{"formula": "ordered MgSn0.5Si0.5N2", "sg": "I-42m, tetragonal", "xc": "r²SCAN", "incompressibility [GPa]": 164}